Calculated properties

1. cuprite (Cu2O), interstitial hydrogen, net spin 1 μB at charge 0 and 0 μB at charge -1, in a metastable form at charge -1: HISS (remark: this method missed its lab check) transition level ε(1-/0) measured from the VBM 1.99 eV, transition level ε(1-/0) measured down from the CBM 0.86 eV